DFT results

According to r2SCAN+rVV10//rev-vdW-DF2, I atom transfer from adsorbed AlCl₃I to the Al-terminated θ-CuAl₂(001) surface, leaving AlCl₃* (remark: this method puts whole depositions too far uphill) has a ΔE_rxn (species adsorbed separately) of -0.23 eV.
At the rev-vdW-DF2 level, the CCHCHCHCCH₂CH₂CO + O → CCHCHCHCCHCH₂CO + OH reaction with all species adsorbed on Rh(211) (remark: this method missed its lab check) shows a transition-state energy relative to the separately adsorbed reactants of 1.24 eV.